Calculated properties

crystal; space group; system; theory; local moment on the Sb atom (charge 0, in its PAW sphere) [μB]
ordered Mg0.25Zn0.75Se; #215; Sb at the Mg position (Sb(Mg)), ordered phase of the alloy; r2SCAN meta-GGA; 0.31